Computed values

Hg₄ZnTe₅ [Cm], neutral Te vacancy (site 2 of 5), 30-atom supercell / GGA-PBE / mean outward displacement of first-shell atoms from the defect site: 0.122 Å / greatest distance moved by any host atom: 2.067 Å
Sn2GeSi [P-4m2], neutral Ge vacancy, under +0.5% of biaxial strain in the (001) plane, 32-atom cell, from the pure elements / GGA-PBEsol / E_f: 1.84 eV
SnSSe (110) surface [I4₁md], 5.3-Å-thick slab / LDA / valence band maximum below the vacuum level: 5.50 eV
InGaAlAs₃ (100) surface [Imm2], 6.2-Å-thick slab / GGA-PBEsol / nearest-neighbor distance averaged over all atoms: 2.493 Å / film thickness measured between the outermost atomic centers: 4.732 Å / minimum distance between any two atoms: 2.455 Å
Rb2In2Br3F3 [R3m] / LDA / electron band mass: 0.63 mₑ
silver tetrafluoroaurate [I4/mcm], substitutional Na on the Ag site, site fraction 1/4 / HSE06@PBE (remark: doubtful) / calculated largest eigenvalue gap in the neighborhood of the Fermi level: 2.881 eV
HfTiN (010) surface [Cmmm], 15.0-Å-thick slab / GGA-PBEsol / surface energy: 2.84 J m-2
LiCrPBr (112̄0) surface [P3m1], 7.0-Å-thick slab / GGA-PBE / magnetic moment: 0.75 Bohr magnetons per atom
rutile-type manganese difluoride, neutral F vacancy, 24-atom supercell / r²SCAN / total spin magnetic moment of the cell: 1 Bohr magnetons / maximum local spin moment: 4.272 Bohr magnetons
La₂SbBi [R3̄m] / GGA-PBEsol / length of lattice vector a: 4.597 Å / c lattice constant: 22.52 Å / ρ: 7.353 g/cc / nearest-neighbor distance averaged over all atoms: 3.241 Å / minimum distance between any two atoms: 3.231 Å
WMoSeTe₃ [P3m1], neutral Te vacancy (site 1 of 3), 24-atom simulation cell, with respect to the elemental phases / rVV10 (remark: doubtful: it includes the strain energy of another functional's geometry) / E_f: 1.85 eV
HgSbTe₂ (112̄0) surface [P6̄m2], 5.2-Å-thick slab / GGA-PBE / work function: 4.26 eV
TlGaSSe, free-standing 2D crystal / r2SCAN+rVV10 (remark: doubtful) / valence band maximum below the vacuum level: 5.48 eV
SrMgHfTiO₆ [Pmmm] / RPBE (remark: doubtful: the cell and its end members may not have kept one structure) / enthalpy of mixing ΔH_mix from the P4/mmm end members Sr₂HfTiO₆ and Mg₂HfTiO₆: 3.010 meV atom⁻¹
Al₂InGa₃N₆ [C2/m] / GGA-PBE (remark: doubtful) / electron band mass: 0.28 mₑ
MgAl (101̄0) surface [R3̄m], 14.0-Å-thick slab / GGA-PBEsol / surface energy: 0.87 J m-2